Formula & System & Functional & Remark & Result \\
\hline
clean Al(111) & ordered monolayer of the amine C8H19N (R-NH2 → RNH2*, R = octyl), 4.15 molecules per square nanometre, with 2 in the computational cell & rev-vdW-DF2 & - & number of gauche defects in the tails 0 per cell; average number of bonds anchoring the adsorbate to the surface 1 per molecule; mean bond length between adsorbate N and surface Al 2.15 Å \\
clean Ru(0001) & ordered monolayer of the carboxylic acid C7H5F9O2 (R-COOH → RCOO* + ½ H2, R = 1H,1H,2H,2H-perfluorohexyl), 3.17 molecules per square nanometre, with 2 in the computational cell & rev-vdW-DF2 & - & number of gauche defects in the tails 0 per cell; average number of bonds anchoring the adsorbate to the surface 2 per molecule; mean bond length between adsorbate O and surface Ru 2.10 Å \\
clean Ta(110) & ordered monolayer of the carboxylic acid C12H24O3 (R-COOH → RCOO* + ½ H2, R = 11-hydroxyundecyl), 3.72 molecules per square nanometre, with 2 in the computational cell & rev-vdW-DF2 & a carboxylate has bent over, and binds through its carbon too & number of gauche defects in the tails 0 per cell; average number of bonds anchoring the adsorbate to the surface 8 per molecule; mean bond length between adsorbate O and surface Ta 2.25 Å; mean bond length between adsorbate C and surface Ta 2.54 Å \\
bare (10$\bar{1}$0)-oriented AlN surface & ordered monolayer of the carboxylic acid C12H24O2 (R-COOH → RCOO* + H*, R = undecyl, H* on a surface anion), 4.32 molecules per square nanometre, with 2 in the computational cell & rev-vdW-DF2 & - & number of gauche defects in the tails 0 per cell; average number of bonds anchoring the adsorbate to the surface 1.5 per molecule; mean bond length between adsorbate O and surface Al 1.84 Å \\
bare WC(0001), ending in W & ordered monolayer of the phosphonic acid C4H11O3P (R-PO(OH)2 → RPO3H* + ½ H2, R = butyl), 3.42 molecules per square nanometre, with 1 in the computational cell & rev-vdW-DF2 & - & number of gauche defects in the tails 0 per cell; average number of bonds anchoring the adsorbate to the surface 3 per molecule; mean bond length between adsorbate O and surface W 2.27 Å \\
bare (100)-oriented TiC surface & ordered monolayer of the thiol C12H26S (R-SH → RS* + ½ H2, R = dodecyl), 3.57 molecules per square nanometre, with 1 in the computational cell & rev-vdW-DF2 & - & number of gauche defects in the tails 0 per cell; average number of bonds anchoring the adsorbate to the surface 3 per molecule; S–C adsorption bond length (S of the molecule, C of the surface) 1.81 Å; mean bond length between adsorbate S and surface Ti 2.53 Å \\
clean Ni(111) & ordered monolayer of the amine C4H11N (R-NH2 → RNH2*, R = butyl), 4.81 molecules per square nanometre, with 1 in the computational cell & rev-vdW-DF2 & - & number of gauche defects in the tails 0 per cell; average number of bonds anchoring the adsorbate to the surface 1 per molecule; N–Ni adsorption bond length (N of the molecule, Ni of the surface) 2.04 Å \\
bare wurtzite ZnO(10-10) & ordered monolayer of the carboxylic acid C13H23F3O2 (R-COOH → RCOO* + H*, R = 12,12,12-trifluorododecyl, H* on a surface anion), 3.98 molecules per nm², 2 per cell & rev-vdW-DF2 & - & number of gauche defects in the tails 0 per cell; average number of bonds anchoring the adsorbate to the surface 1.5 per molecule; mean bond length between adsorbate O and surface Zn 2.02 Å \\
bare rutile TiO2(110) & ordered monolayer of the carboxylic acid C9H18O2 (R-COOH → RCOO* + H*, R = octyl, H* on a surface anion), 5.23 molecules per nm², 2 per cell & rev-vdW-DF2 & sensitive to the slab's thickness; not every molecule is bonded to the surface; protons moved, so the layer isn't quite the equation's product & number of gauche defects in the tails 0 per cell; average number of bonds anchoring the adsorbate to the surface 1 per molecule; mean bond length between adsorbate O and surface Ti 2.06 Å \\
bare MgO(100) & ordered monolayer of the sulfonic acid C8H18O3S (R-SO3H → RSO3* + H*, R = octyl, H* on a surface anion), 3.25 molecules per nm², 2 per cell & rev-vdW-DF2 & - & number of gauche defects in the tails 0 per cell; average number of bonds anchoring the adsorbate to the surface 2.5 per molecule; mean bond length between adsorbate O and surface Mg 2.17 Å \\
bare (110)-oriented NiAl surface & ordered monolayer of the thiol C10H5F17S (R-SH → RS* + ½ H2, R = 1H,1H,2H,2H-perfluorodecyl), 2.47 molecules per square nanometre, with 2 in the computational cell & rev-vdW-DF2 & - & number of gauche defects in the tails 0 per cell; average number of bonds anchoring the adsorbate to the surface 2.5 per molecule; mean bond length between adsorbate S and surface Ni 2.30 Å; mean bond length between adsorbate S and surface Al 2.40 Å \\
clean Au(111) & ordered monolayer of the thiol C11H24OS (R-SH → RS* + ½ H2, R = 11-hydroxyundecyl), 3.92 molecules per square nanometre, with 2 in the computational cell & rev-vdW-DF2 & without the metal adatoms that real thiolates bind; without the herringbone reconstruction & number of gauche defects in the tails 0 per cell; average number of bonds anchoring the adsorbate to the surface 2 per molecule; mean bond length between adsorbate S and surface Au 2.48 Å \\
uncoated rutile-phase SnO$_2$(110) & ordered monolayer of the alcohol C10H5F17O (R-OH → RO* + H*, R = 1H,1H,2H,2H-perfluorodecyl, H* on a surface anion), 2.33 molecules per square nanometre, with 1 in the computational cell & rev-vdW-DF2 & sensitive to the slab's thickness & number of gauche defects in the tails 0 per cell; average number of bonds anchoring the adsorbate to the surface 1 per molecule; O–Sn adsorption bond length (O of the molecule, Sn of the surface) 2.08 Å \\
bare (10$\bar{1}$0)-oriented GaN surface & ordered monolayer of the phosphonic acid C11H25O3P (R-PO(OH)2 → RPO3H* + H*, R = undecyl, H* on a surface anion), 2.43 molecules per square nanometre, with 2 in the computational cell & rev-vdW-DF2 & protons moved, so the layer isn't quite the equation's product & number of gauche defects in the tails 1 per cell; average number of bonds anchoring the adsorbate to the surface 2 per molecule; mean bond length between adsorbate O and surface Ga 1.86 Å \\
4H-SiC(0001), with one OH on each top Si atom & ordered monolayer of the aminosilane C15H36N2Si (O-H* + R-SiMe2(NMe2) → O-SiMe2R* + HNMe2, R = 11-aminoundecyl), 2.44 molecules per nm², 1 per cell & rev-vdW-DF2 & on the hexagonally stacked one of this polytype's two terraces & number of gauche defects in the tails 0 per cell; average number of bonds anchoring the adsorbate to the surface 1 per molecule; Si–O adsorption bond length (Si of the molecule, O of the surface) 1.68 Å \\
bare hexagonal La2O3(0001) & ordered monolayer of the carboxylic acid C5H10O2 (R-COOH → RCOO* + H*, R = butyl, H* on a surface anion), 3.74 molecules per nm², 2 per cell & rev-vdW-DF2 & includes a rearrangement of the surface & number of gauche defects in the tails 0 per cell; average number of bonds anchoring the adsorbate to the surface 3.5 per molecule; mean bond length between adsorbate O and surface La 2.78 Å \\
clean Ag(111) & ordered monolayer of the phosphonic acid C8H19O3P (R-PO(OH)2 → RPO3* + H2, R = octyl), 3.47 molecules per square nanometre, with 1 in the computational cell & rev-vdW-DF2 & - & number of gauche defects in the tails 0 per cell; average number of bonds anchoring the adsorbate to the surface 5 per molecule; mean bond length between adsorbate O and surface Ag 2.33 Å \\
Si(110) with a full monolayer of atomic H in atop positions & ordered monolayer of the alkene C10H20 (Si-H* + R-CH=CH2 → Si-CH2CH2R*, R = octyl), 4.79 molecules per square nanometre, with 2 in the computational cell & rev-vdW-DF2 & - & number of gauche defects in the tails 0 per cell; average number of bonds anchoring the adsorbate to the surface 1 per molecule; mean bond length between adsorbate C and surface Si 1.92 Å \\
bare (110)-oriented RuAl surface & ordered monolayer of the carboxylic acid C11H5F17O2 (R-COOH → RCOO* + ½ H2, R = 1H,1H,2H,2H-perfluorodecyl), 3.19 molecules per square nanometre, with 2 in the computational cell & rev-vdW-DF2 & r2SCAN+rVV10's magnetism here may be an artefact & number of gauche defects in the tails 0 per cell; average number of bonds anchoring the adsorbate to the surface 2 per molecule; mean bond length between adsorbate O and surface Ru 2.11 Å \\
bare Ir(111) & ordered monolayer of the alcohol C12H26O (R-OH → RO* + ½ H2, R = dodecyl), 3.93 molecules per nm², 1 per cell & rev-vdW-DF2 & - & number of gauche defects in the tails 0 per cell; average number of bonds anchoring the adsorbate to the surface 1 per molecule; O–Ir adsorption bond length (O of the molecule, Ir of the surface) 2.01 Å \\
bare tetragonal W2N(001), of the β-Mo2N type & ordered monolayer of the amine C8H19N (R-NH2 → RNH2*, R = octyl), 5.46 molecules per nm², 1 per cell & rev-vdW-DF2 & - & number of gauche defects in the tails 0 per cell; average number of bonds anchoring the adsorbate to the surface 1 per molecule; N–W adsorption bond length (N of the molecule, W of the surface) 2.26 Å \\
bare rutile GeO2(110) & ordered monolayer of the thiol C10H5F17S (R-SH → RS* + H*, R = 1H,1H,2H,2H-perfluorodecyl, H* on a surface anion), 3.74 molecules per nm², 2 per cell & rev-vdW-DF2 & sensitive to the slab's thickness & number of gauche defects in the tails 1 per cell; average number of bonds anchoring the adsorbate to the surface 1 per molecule; mean bond length between adsorbate S and surface Ge 2.35 Å \\